Calculated properties

Task: estimate the DFT-r2SCAN result for a zirconium dopant on a scandium site complexed with the oxygen vacancy in bixbyite Sc$_{2}$O$_{3}$ (+1 charge state, on the scandium site with 6 oxygen neighbors between 2.08 and 2.16 Å).
Answer: net atomic charge from Bader analysis for one O atom 3.2 Å from the center of the defect -1.40 e, net atomic charge from Bader analysis for one O atom 3.3 Å from the center of the defect -1.40 e, net atomic charge from Bader analysis for one Sc atom 3.3 Å from the center of the defect 2.07 e, net atomic charge from Bader analysis for one O atom 3.5 Å from the center of the defect -1.39 e, net atomic charge from Bader analysis for one Sc atom 3.6 Å from the center of the defect 2.07 e and net atomic charge from Bader analysis for one Sc atom 3.7 Å from the center of the defect 2.08 e

Task: estimate the ωB97M-V/SMD//B3LYP-D4 result for the Si-H bond cleavage of cluster SiH(GeH$_{3}$)$_{2}$-H (SiGe model) by acid hydrolysis, H$_{3}$O⁺(aq) (explicit solvation by 3 extra waters, 1 molar etchant, direct channel, not via an adduct) (remark: this method missed its lab check; probably too high, as the hydronium must stay beside the bond).
Answer: electronic energy of the pre-reaction complex with respect to the separated reactants -24.1 kJ/mol, transition-state electronic energy relative to separated reactants, Si-O bond making, Si-H scission and 3 H transfers 80.8 kJ/mol and electronic energy of the product complex relative to the isolated reactants -46.5 kJ/mol

Q: What does rev-vdW-DF2 give for an isolated V adatom on the clean (010) surface of NiSi (space group Pnma, shortest axis b) (remark: the same calculation in r2SCAN+rVV10 missed its lab check on metal adatoms; the adatom is metastable, as it's lower once it enters or rearranges the surface; probably depends on the cell's size; functionals disagree on its spin; the thin slab distorts; the surface is metastable, as it has a lower form)?
A: The adsorption energy referenced to the isolated gas-phase atom (negative if bound) is -5.228 eV.

Task: estimate the HSE06 on r2SCAN geometries result for an O atom (bonded to 2 In and 1 Ga; 2.45 Å from the defect) (the lower in coupling of 2 such) at interstitial H (charge -1; as H on metal; nearest metals Ga at 1.6 Å, In at 2.1 Å, Ga at 3.0 Å, Ga at 3.1 Å and Ga at 3.4 Å) in amorphous InGaO_x (In/Ga = 2/1) (remark: such values missed their lab check; a learned potential made the glass; usually not the lowest form at this charge).
Answer: ¹⁷O C_Q 5.20 MHz

Q: What does PBEsol on HSE06 geometries give for a tantalum dopant on a titanium site in rutile TiO$_{2}$ (charge 0, spin 1/2, about C2v symmetry, nucleus: Ti with 6 O at 1.86 to 2.03 Å, 2.86 Å from the atom with the most spin, the lower in isotropic coupling's size of 2 such) (remark: hardly checked against measurements for such a metal; the defect's images may have set the spin's place; the orbital term is left out, and may be large)?
A: The dipolar hyperfine constant T for ⁴⁷Ti (A∥ = a$_{iso}$ + 2T) is -1.58 MHz.

Q: What does PBEsol on HSE06 geometries give for an aluminum dopant on a silicon site complexed with an aluminum dopant on a silicon site in 4H-SiC in P6$_{3}$mc, No. 186 (4H polytype, charge -1, spin 1/2, on the hexagonal site of Si and the hexagonal site of Si, about Cs symmetry, nucleus: Si with 4 C at 1.87 to 1.90 Å, 4.77 Å from the atom with the most spin, mean of 2 alike)?
A: The local spin population from Voronoi analysis is 0.010 electrons.

Task: estimate the r2SCAN ΔSCF on r2SCAN+rVV10 geometries result for a C atom (in C4H11O3Si; bonded to 3 H and C; one of 2 alike) of the adsorbed product of the step O-Si(OEt)3* + H2O → O-Si(OH)(OEt)2* + EtOH (earlier: Si(OEt)4 binds at O-H and loses OEt as EtOH) on amorphous InGaZnO$_{4}$ with 6.9 OH groups/nm² (at a coverage of 0.86/nm²) (remark: not checked against measurements; one small patch, and a learned potential made the glass; the surface is metastable, as it has a lower form; the product may have lower forms).
Answer: C 1s XPS binding-energy shift relative to C bonded to 3 H and C in gaseous TEOS -1.28 eV, initial-state part of the C 1s shift (relative to C bonded to 3 H and C in gaseous Si(OEt)4) -0.29 eV and final-state (screening) part of the C 1s shift (relative to C bonded to 3 H and C in gaseous Si(OEt)4) -0.99 eV

Task: estimate the HSE06 band edges on the r2SCAN+rVV10 line-up result for a capacitor at V = 0 (film: wurtzite Zn$_{0.67}$Mg$_{0.33}$O (0001), both electrodes: IrAl (001) with Ir termination) (8 cation layers, cation-ordered alloy with the minority species in zigzag chains, CsCl-structured IrAl strained into lattice match with the film, sharp-interface monodomain model) (remark: this method missed its lab check; the electrode is strained by up to 6.2%; a band edge is near the Fermi level in r2SCAN+rVV10, so carriers may spill into the film).
Answer: Φ$_{n}$ (P pointing away from the interface) 0.39 eV, Schottky barrier for electrons Φ$_{Bn}$ (P toward the contact) 1.15 eV, hole injection barrier at the electrode from which the polarization points away 3.05 eV and depth of the valence-band maximum below the electrode Fermi level (P toward the interface) 2.29 eV

Task: estimate the r2SCAN+rVV10 result for As_Ga defect in a free-standing GaSe monolayer (remark: an unsure charge correction; such values missed their lab check).
Answer: (−/2−) charge transition level above the VBM 2.60 eV, (−/2−) charge transition level below the CBM -0.01 eV and Fermi-level position of the -1/-2 charge-state transition, with the vacuum level as zero -3.48 eV

Q: What does r2SCAN+rVV10 give for Pbcn-phase HfO$_{2}$ with Sr and Mo substituting 3.12% and 3.12% of the cations, respectively (relaxed lattice parameters and positions (zero stress), one Hf$_{30}$SrMoO$_{64}$ SQS, no configurational averaging) (remark: not checked against measurements)?
A: The smallest pseudocubic lattice constant is 4.930 Å, the pseudocubic lattice parameter b$_{pc}$, with a$_{pc}$ ≤ b$_{pc}$ ≤ c$_{pc}$ is 5.196 Å and the longest pseudocubic lattice constant is 5.684 Å.

Task: estimate the DFT-HSE06 result for a chlorine dopant on an oxygen site complexed with a niobium dopant on a zirconium site in monoclinic ZrO$_{2}$ (global-minimum configuration found for each charge state) (remark: the supercell may bias an open shell's anisotropy; not checked against measurements).
Answer: change in formation energy per unit tensile biaxial strain in the (001) plane for charge state +1 with the Fermi level at the valence band maximum -174 meV/% and strain coefficient of the formation energy for uniaxial stress along [100], tension positive, charge state q = +1, E$_{F}$ = VBM 23 meV/%

Task: estimate the rev-vdW-DF2 result for the band of the Si-H stretch of SiH bonded to three Si (2 modes per cell) beside the reacting site before the step SiHCl3(g) → SiHCl2* + Cl* (at two neighbouring top atoms (bare Si and bare Si)) on otherwise H-terminated Si(111) (in-plane cell area of 1.2 nm²).
Answer: intensity-weighted mean harmonic frequency 2072 cm^-1

Q: What does r2SCAN+rVV10 give for a free-standing (001) film of 6 cation layers cut from θ (C2/m) Al2O3 (indexed on a 11.8 × 2.9 × 5.6 Å cell, at -2% biaxial strain, bare) (remark: not checked against measurements)?
A: The surface stress along the 2.85 Å cell edge (tensile positive) is -0.73 N/m and the diagonal component of the surface stress tensor perpendicular to the 2.85 Å lattice vector (tension taken as positive) is 3.51 N/m.

Task: estimate the harmonic transition-state theory on r2SCAN+rVV10//rev-vdW-DF2 result for *MoBr$_{4}$ → *MoBr$_{3}$ + *Br on NH*-precovered Mo(110), 10.7 NH* nm⁻² (in-plane cell area 1.12 nm²) (remark: the same calculation in rev-vdW-DF2 missed its lab check on clean surfaces' barriers; an adsorbed state may be short-lived; may be too fast, as any rise to the separated fragments isn't counted).
Answer: log10(k$_{f}$/s⁻¹) at 200 °C 12.5, log10(k$_{f}$/s⁻¹) at 300 °C 12.5 and log10(k$_{f}$/s⁻¹) at 400 °C 12.5

Q: What does RPBE//rev-vdW-DF2 give for Ti(CH3CH(CH3)O)4 adsorbed on Si-terminated C54-TiSi2(111) (remark: the same calculation in rev-vdW-DF2 missed its lab check)?
A: The adsorption energy E$_{ads}$ (negative = bound) is 0.31 eV.

Q: What does DD-PBE0 on HSE06 geometries give for C on O's site next to a vacancy of O in HfO2 in Pca21 (charge +1, spin 1/2, on the O site with 4 Hf at a mean 2.18 Å and the O site with 4 Hf at a mean 2.18 Å, about C1 symmetry, nucleus: Hf with 7 O at 2.02 to 2.25 Å, 4.45 Å from the atom with the most spin) (remark: this charge is never the stable one; the electron may be partly the host's own; the isotropic part lacks core polarization)?
A: The A$_{iso}$(¹⁷⁷Hf) is 18.9 MHz and the dipolar ¹⁷⁷Hf hyperfine coupling constant T (A∥ = a$_{iso}$ + 2T) is 1.55 MHz.